Computed values

C<sub>17</sub>H<sub>20</sub>N<sub>2</sub>O [P1, #1] / r2SCAN+rVV10 shifted to the HSE06 gap / refractive index in the long-wavelength limit 1.75 / optical permittivity ε<sub>opt</sub> 3.06 / n at 589 nm 1.79 / static electronic birefringence 0.196 / birefringence at 589 nm 0.228 / Abbe's number 23
SrCuScSe2S [Cmcm] / r2SCAN shifted to the HSE06 gap / refractive index in the long-wavelength limit 2.66 / optical permittivity ε<sub>opt</sub> 7.05 / n at 589 nm 2.97 / static electronic birefringence 0.112 / birefringence at 589 nm 0.204 / photon energy hν at the 1 per micron onset of direct absorption 2.09 eV
C<sub>5</sub>H<sub>4</sub>Cl<sub>2</sub>N<sub>2</sub>O [Pna2<sub>1</sub>, #33] / r2SCAN+rVV10 shifted to the HSE06 gap / refractive index in the long-wavelength limit 1.75 / optical permittivity ε<sub>opt</sub> 3.08 / n at 589 nm 1.79 / static electronic birefringence 0.243 / birefringence at 589 nm 0.264 / Abbe's number 29
Tl<sub>5</sub>Ag<sub>3</sub>(P<sub>2</sub>S<sub>6</sub>)<sub>2</sub> [C2/c, #15] / r2SCAN+rVV10 shifted to the HSE06 gap / refractive index in the long-wavelength limit 2.56 / optical permittivity ε<sub>opt</sub> 6.54 / n at 589 nm 2.74 / static electronic birefringence 0.092 / birefringence at 589 nm 0.108 / photon energy hν at the 1 per micron onset of direct absorption 2.79 eV
TlUCl<sub>5</sub> [C2/c, #15] / r2SCAN+U shifted to the HSE06 gap / refractive index in the long-wavelength limit 1.77 / optical permittivity ε<sub>opt</sub> 3.14 / n at 589 nm 1.81 / static electronic birefringence 0.073 / birefringence at 589 nm 0.082 / Abbe's number 29
KLa<sub>2</sub>TaO<sub>6</sub> [C2/m, #12] / r2SCAN shifted to the HSE06 gap / refractive index in the long-wavelength limit 1.93 / optical permittivity ε<sub>opt</sub> 3.71 / n at 589 nm 1.96 / static electronic birefringence 0.018 / birefringence at 589 nm 0.019 / Abbe's number 42
BiInSe3 [R3m] / r2SCAN shifted to the HSE06 gap with spin–orbit coupling / refractive index in the long-wavelength limit 3.81 / optical permittivity ε<sub>opt</sub> 14.5 / n at 589 nm 5.20 / static electronic birefringence 0.090 / birefringence at 589 nm 0.101 / photon energy hν at the 1 per micron onset of direct absorption 0.77 eV
LiPdF5 [C2/c] / r2SCAN shifted to the HSE06 gap / refractive index in the long-wavelength limit 1.75 / optical permittivity ε<sub>opt</sub> 3.08 / n at 589 nm 1.83 / static electronic birefringence 0.079 / birefringence at 589 nm 0.151 / photon energy hν at the 1 per micron onset of direct absorption 2.69 eV
GaTeBr [Cmc21] / r2SCAN+rVV10 shifted to the HSE06 gap / refractive index in the long-wavelength limit 2.49 / optical permittivity ε<sub>opt</sub> 6.19 / n at 589 nm 2.69 / static electronic birefringence 0.197 / birefringence at 589 nm 0.308 / Abbe's number 8.8
In<sub>7</sub>AlAs<sub>8</sub> [F-43m, #216] / r2SCAN+rVV10 shifted to the HSE06 gap / refractive index in the long-wavelength limit 3.33 / optical permittivity ε<sub>opt</sub> 11.1 / n at 589 nm 3.77 / photon energy hν at the 1 per micron onset of direct absorption 0.76 eV / theoretical onset energy in excess of the band gap E<sub>g</sub> 0.06 eV / photon energy hν at the 10 per micron onset of direct absorption 2.22 eV
CsTl(SH)<sub>2</sub> [I4/m, #87] / r2SCAN+rVV10 shifted to the HSE06 gap / refractive index in the long-wavelength limit 2.17 / optical permittivity ε<sub>opt</sub> 4.69 / n at 589 nm 2.30 / static electronic birefringence 0.047 / birefringence at 589 nm 0.046 / Abbe's number 11
TaMnIrAl [F-43m] / r2SCAN shifted to the HSE06 gap / refractive index in the long-wavelength limit 4.38 / optical permittivity ε<sub>opt</sub> 19.2 / n at 589 nm 5.46 / photon energy hν at the 1 per micron onset of direct absorption 1.81 eV / theoretical onset energy in excess of the band gap E<sub>g</sub> 0.85 eV / photon energy hν at the 10 per micron onset of direct absorption 2.19 eV
La<sub>2</sub>CoHfO<sub>6</sub> [P2<sub>1</sub>/c, #14] / r2SCAN+U shifted to the HSE06 gap / refractive index in the long-wavelength limit 2.07 / optical permittivity ε<sub>opt</sub> 4.30 / n at 589 nm 2.11 / static electronic birefringence 0.030 / birefringence at 589 nm 0.031 / Abbe's number 39
Li<sub>4</sub>GeTcO<sub>6</sub> [C2, #5] / r2SCAN shifted to the HSE06 gap / refractive index in the long-wavelength limit 1.98 / optical permittivity ε<sub>opt</sub> 3.92 / n at 589 nm 2.03 / static electronic birefringence 0.140 / birefringence at 589 nm 0.170 / Abbe's number 26
phenakite-type Li<sub>2</sub>SeO<sub>4</sub> / r2SCAN shifted to the HSE06 gap / refractive index in the long-wavelength limit 1.60 / optical permittivity ε<sub>opt</sub> 2.56 / n at 589 nm 1.62 / static electronic birefringence 0.008 / birefringence at 589 nm 0.008 / Abbe's number 60
BaAgZr2F11 [I41/a] / r2SCAN shifted to the HSE06 gap / refractive index in the long-wavelength limit 1.60 / optical permittivity ε<sub>opt</sub> 2.55 / n at 589 nm 1.61 / static electronic birefringence 0.021 / birefringence at 589 nm 0.022 / Abbe's number 75
Zn<sub>2</sub>AsI [I-42d, #122] / r2SCAN+rVV10 shifted to the HSE06 gap / refractive index in the long-wavelength limit 2.60 / optical permittivity ε<sub>opt</sub> 6.77 / n at 589 nm 2.86 / static electronic birefringence 0.006 / birefringence at 589 nm 0.010 / photon energy hν at the 1 per micron onset of direct absorption 2.35 eV
Cs2TlMn2Cl7 [I4/mmm] / r2SCAN+U+rVV10 shifted to the HSE06 gap / refractive index in the long-wavelength limit 1.80 / optical permittivity ε<sub>opt</sub> 3.25 / n at 589 nm 1.84 / static electronic birefringence 0.001 / birefringence at 589 nm 0.002 / Abbe's number 35
Tl<sub>2</sub>Sc<sub>2</sub>NpS<sub>6</sub> [C2/m, #12] / r2SCAN+rVV10 shifted to the HSE06 gap / refractive index in the long-wavelength limit 2.55 / optical permittivity ε<sub>opt</sub> 6.52 / n at 589 nm 2.77 / static electronic birefringence 0.051 / birefringence at 589 nm 0.099 / photon energy hν at the 1 per micron onset of direct absorption 2.43 eV
BaLaBiO4 [Imma] / r2SCAN shifted to the HSE06 gap / refractive index in the long-wavelength limit 2.11 / optical permittivity ε<sub>opt</sub> 4.46 / n at 589 nm 2.19 / static electronic birefringence 0.037 / birefringence at 589 nm 0.044 / Abbe's number 19
Rb<sub>2</sub>NaYbF<sub>6</sub> [R-3, #148] / r2SCAN shifted to the HSE06 gap / refractive index in the long-wavelength limit 1.38 / optical permittivity ε<sub>opt</sub> 1.90 / n at 589 nm 1.38 / static electronic birefringence 0.001 / birefringence at 589 nm 0.001 / Abbe's number 170
Na<sub>3</sub>LiMn<sub>2</sub>O<sub>6</sub> [C2/m, #12] / r2SCAN+U shifted to the HSE06 gap / refractive index in the long-wavelength limit 2.11 / optical permittivity ε<sub>opt</sub> 4.45 / n at 589 nm 2.20 / static electronic birefringence 0.190 / birefringence at 589 nm 0.226 / Abbe's number 16
K<sub>3</sub>HF<sub>2</sub> [Immm, #71] / r2SCAN shifted to the HSE06 gap / refractive index in the long-wavelength limit 1.46 / optical permittivity ε<sub>opt</sub> 2.14 / n at 589 nm 1.48 / static electronic birefringence 0.001 / birefringence at 589 nm 0.001 / Abbe's number 40
Sr<sub>2</sub>P<sub>2</sub>Se<sub>6</sub> [P2<sub>1</sub>/c, #14] / r2SCAN+rVV10 shifted to the HSE06 gap / refractive index in the long-wavelength limit 2.45 / optical permittivity ε<sub>opt</sub> 6.01 / n at 589 nm 2.60 / static electronic birefringence 0.088 / birefringence at 589 nm 0.098 / Abbe's number 12
Bi2NiPdO6 [P21/c] / r2SCAN+U shifted to the HSE06 gap / refractive index in the long-wavelength limit 2.87 / optical permittivity ε<sub>opt</sub> 8.25 / n at 589 nm 3.50 / static electronic birefringence 0.158 / birefringence at 589 nm 0.386 / photon energy hν at the 1 per micron onset of direct absorption 1.93 eV
WP<sub>2</sub>O<sub>7</sub> [P2<sub>1</sub>, #4] / r2SCAN+U shifted to the HSE06 gap / refractive index in the long-wavelength limit 1.75 / optical permittivity ε<sub>opt</sub> 3.08 / n at 589 nm 1.95 / static electronic birefringence 0.082 / birefringence at 589 nm 0.291 / photon energy hν at the 1 per micron onset of direct absorption 2.00 eV
C<sub>8</sub>H<sub>10</sub>Cd<sub>2</sub>N<sub>4</sub>O<sub>10</sub>S [P-1, #2] / r2SCAN+rVV10 shifted to the HSE06 gap / refractive index in the long-wavelength limit 1.68 / optical permittivity ε<sub>opt</sub> 2.83 / n at 589 nm 1.71 / static electronic birefringence 0.258 / birefringence at 589 nm 0.283 / Abbe's number 36
ScInTeO<sub>6</sub> [P-31c, #163] / r2SCAN shifted to the HSE06 gap / refractive index in the long-wavelength limit 1.96 / optical permittivity ε<sub>opt</sub> 3.85 / n at 589 nm 2.00 / static electronic birefringence 0.091 / birefringence at 589 nm 0.094 / Abbe's number 34
P2N6H10S [P21/c] / r2SCAN+rVV10 shifted to the HSE06 gap / refractive index in the long-wavelength limit 1.75 / optical permittivity ε<sub>opt</sub> 3.06 / n at 589 nm 1.77 / static electronic birefringence 0.038 / birefringence at 589 nm 0.041 / Abbe's number 44
Ag<sub>3</sub>RuO<sub>4</sub> [P4<sub>1</sub>22, #91] / r2SCAN shifted to the HSE06 gap / refractive index in the long-wavelength limit 3.03 / optical permittivity ε<sub>opt</sub> 9.17 / n at 589 nm 3.83 / static electronic birefringence 0.042 / birefringence at 589 nm 0.142 / photon energy hν at the 1 per micron onset of direct absorption 1.65 eV
FrGdS<sub>2</sub> [R-3m, #166] / r2SCAN+rVV10 shifted to the HSE06 gap / refractive index in the long-wavelength limit 2.22 / optical permittivity ε<sub>opt</sub> 4.94 / n at 589 nm 2.33 / static electronic birefringence 0.055 / birefringence at 589 nm 0.067 / Abbe's number 14
K<sub>3</sub>Ce<sub>3</sub>HfS<sub>8</sub> [R-3m, #166] / r2SCAN+rVV10 shifted to the HSE06 gap / refractive index in the long-wavelength limit 2.04 / optical permittivity ε<sub>opt</sub> 4.14 / n at 589 nm 2.10 / static electronic birefringence 0.146 / birefringence at 589 nm 0.175 / photon energy hν at the 1 per micron onset of direct absorption 2.82 eV